Calculated properties

hexagonal ordered Mo0.75W0.25N2 (P-6m2); PBEsol; volume: 9.3 Å³ per atom
cubic Ra2ZnTeO6 (Fm-3m); PBEsol; calculated band gap: 0.44 eV
NbV2MoB4 (Amm2); PBEsol (remark: without LO-TO splitting); highest zone-center phonon: 766 cm⁻¹
Sr3Zn3BiAs2H3 (R3); PBEsol; calculated band gap: 0.91 eV
cubic Au-Al compound AuAl (P2_13), in the PtAl lattice; HISS; density of states within about 0.2 eV of the Fermi level: 0.153 states/eV per atom
cubic V-Mo-Fe compound V2MoFe (Fm-3m); PBEsol (remark: without LO-TO splitting); highest zone-center phonon: 269 cm⁻¹
SrFe2SiP (I4mm), on the lattice of CaFe2SiP; r2SCAN; density of states within about 0.2 eV of the Fermi level: 0.635 states/eV per atom
hexagonal Sc-Cu-In compound ScCu2In3 (P6/mmm); PBEsol (remark: without LO-TO splitting); highest zone-center phonon: 251 cm⁻¹